Calculations on In7TiAs8S32 in I-4, tetragonal with r²SCAN+rVV10 (remark: the magnetic order is undecided) yield a maximum atomic magnetic moment μ_max of 0.56 μB, a μ_0M_s of 0.01 T and a ferromagnetic stabilization energy relative to the lowest competing magnetic order of 0.0 meV per magnetic atom.

With r²SCAN+rVV10, we obtain for La2CrN3 in Immm, orthorhombic a maximum atomic magnetic moment μ_max of 2.09 μB, a μ_0M_s of 0.00 T, an absolute value of the spin polarization at EF of 0.00 % and a ferromagnetic stabilization energy relative to the lowest competing magnetic order of -176 meV per magnetic atom.

With r²SCAN, we obtain for Ce3Cr2N6 in I4/mmm, tetragonal a maximum atomic magnetic moment μ_max of 1.63 μB, a μ_0M_s of 0.00 T, an absolute value of the spin polarization at EF of 0.00 % and a ferromagnetic stabilization energy relative to the lowest competing magnetic order of -5 meV per magnetic atom.

With r²SCAN, we obtain for cubic niobium stannide (remark: the magnetic order is undecided) a maximum atomic magnetic moment μ_max of 0.10 μB, a μ_0M_s of 0.08 T, an absolute value of the spin polarization at EF of 19 % and a ferromagnetic stabilization energy relative to the lowest competing magnetic order of 1.9 meV per magnetic atom.

Calculations on ZnNiSi2O6 in Pbca, orthorhombic with r²SCAN+U yield a maximum atomic magnetic moment μ_max of 1.72 μB, a μ_0M_s of 0.00 T and a ferromagnetic stabilization energy relative to the lowest competing magnetic order of -1 meV per magnetic atom.

With r²SCANh, we obtain for La24Ga7TiO48 in Cm, monoclinic (remark: the magnetic order is undecided) a maximum atomic magnetic moment μ_max of 0.56 μB and a μ_0M_s of 0.01 T.

Calculations on Zr2AuZn in Pmmn, orthorhombic with r²SCAN yield a maximum atomic magnetic moment μ_max of 0.51 μB, a μ_0M_s of 0.26 T, an absolute value of the spin polarization at EF of 22 % and a ferromagnetic stabilization energy relative to the lowest competing magnetic order of 6.5 meV per magnetic atom.

With HSE, we obtain for Ca8Mn8ZrSi7O32 in Cm, monoclinic a maximum atomic magnetic moment μ_max of 4.27 μB, a μ_0M_s of 0.00 T and a ferromagnetic stabilization energy relative to the lowest competing magnetic order of -9 meV per magnetic atom.

Calculations on Zr2V3Ru in P6_3/mmc, hexagonal with r²SCAN (remark: the magnetic order is undecided) yield a maximum atomic magnetic moment μ_max of 0.39 μB, a μ_0M_s of 0.00 T, an absolute value of the spin polarization at EF of 0.00 % and a ferromagnetic stabilization energy relative to the lowest competing magnetic order of 0.0 meV per magnetic atom.

With r²SCAN+U, we obtain for Li2WF6 in P-31m, trigonal (remark: the magnetic order is undecided) a maximum atomic magnetic moment μ_max of 0.97 μB, a μ_0M_s of 0.24 T and a ferromagnetic stabilization energy relative to the lowest competing magnetic order of 0.0 meV per magnetic atom.

With r²SCAN+rVV10, we obtain for YScBiO in P4/nmm, tetragonal (remark: the magnetic order is undecided) a maximum atomic magnetic moment μ_max of 0.61 μB, a μ_0M_s of 0.13 T, an absolute value of the spin polarization at EF of 64 % and a ferromagnetic stabilization energy relative to the lowest competing magnetic order of 3 meV per magnetic atom.

With r²SCAN, we obtain for Y3ZrO in Pm-3m, cubic a maximum atomic magnetic moment μ_max of 1.22 μB, a μ_0M_s of 0.00 T, an absolute value of the spin polarization at EF of 0.00 % and a ferromagnetic stabilization energy relative to the lowest competing magnetic order of -121 meV per magnetic atom.